formula; symmetry; functional; result
KLaO2; P63/mmc; r2SCAN shifted to the HSE06 gap; "refractive index at long wavelengths 1.84; electronic permittivity 3.37; refractive index at 589 nm 1.87; birefringence at long wavelengths 0.095; birefringence at 589 nm 0.104; Abbe number 36"
monoclinic C4H13Cl2N5O2; C2/c, no. 15; r2SCAN+rVV10; bulk modulus 17 GPa
C2H9AgN2O2; P21/c; r2SCAN+rVV10; "nearest neighbours (N–H) 1.02 Å; nearest neighbours (C–H) 1.09 Å; nearest neighbours (C–O) 1.26 Å; nearest neighbours (Ag–N) 2.12 Å"
monoclinic C6H10O5; P21, no. 4; HSE06; theoretical band gap 6.42 eV
monoclinic GaZn2Au6; C2/m, no. 12; r²SCAN; resistivity times mean free path along worst axis 11.7 ×10⁻¹⁶ Ω m²
triclinic OsLa6Cl10; P-1, no. 2; r2SCAN+rVV10; "hole mass (at 6° from c) 2.5 m_e; hole mass (at 22° from the normal to the ac plane) 12 m_e; hole mass (at 6° from the normal to the bc plane) 27 m_e"
rhombohedral AuKF6; R-3m, no. 166; r2SCAN with spin–orbit coupling; "valence spin splitting 0.00 meV; valence spin splitting coefficient α 0.00 eV Å; conduction spin splitting 0.00 meV; conduction spin splitting coefficient α 0.00 eV Å"
NaFeBr3; Ama2; r2SCAN+U+rVV10; "electron mass within layers 22 m_e; electron density of states mass 12 m_e; effective density of conduction states at 300 K 1.1e+21 per cm³; distance to the next conduction band of its spin 0.01 eV; hole mass 20 m_e; hole mass within layers 16 m_e"